Calculated properties

ZrNbO4 (space group P-4m2)
functional: DFT-PBEsol
formation energy: -3.0 eV/atom

In4PAs3 (space group P-4m2, #115)
functional: DFT-PBEsol
cell volume per atom: 27 Å³ per atom